## a-InGaZnO (In:Ga:Zn = 2:1:3), In atom (neighbours O at 2.13, 2.13, 2.20, 2.20 and 2.58 Å; H at 1.88 Å; nearest metal In at 3.16 Å; 1.88 Å from the defect) at an O vacancy holding two H (charge 0; as two H on metals; the missing O was bonded to 1 In and 2 Zn; nearest metals Zn at 2.2 Å, In at 2.2 Å, Zn at 2.4 Å, In at 2.9 Å and Zn at 3.2 Å)
HSE06 on r2SCAN geometries results
remark: such values missed their lab check, which had only other elements; a learned potential made the glass
quadrupole coupling C_Q of ¹¹⁵In: 231 MHz
field-gradient asymmetry η: 0.57

## bare anatase TiO2(101), etch step *Ti + *OH + HF(g) → *Ti-F + H2O(g) (HF turning OH into H2O; once the site has reacted with 1 HF), 1.16 nm² cell
HSE06-D3(BJ)//r2SCAN+rVV10 results
remark: not checked against measurements; a better way to the gas may need less
desorption energy of the gaseous product: 0.90 eV

## amorphous In-Ga oxide (In:Ga = 1:5), O atom (bonded to 1 In and 2 Ga at 1.92 to 2.09 Å), defect-free, quenched sample 1
HSE06 on r2SCAN geometries results
remark: such values missed their lab check; a learned potential made the glass
quadrupole coupling C_Q of ¹⁷O: 5.32 MHz

## non-crystalline Al$_{2}$O$_{3}$ carrying 7.2 OH per nm² of surface, C atom (bonded to H and 2 O) of intact adsorbed HCOOH, at a coverage of 0.90/nm²
HSE06 ΔSCF on r2SCAN+rVV10 geometries results
remark: not checked against measurements; one small patch, and a learned potential made the glass; the surface is metastable, as it has a lower form; at best metastable, as a reacted form is lower; less sure, as electrons probably drifted into a level that the hole pulls down
core-level C 1s binding-energy shift (relative to C bonded to H and 2 O in gaseous HCOOH): -0.55 eV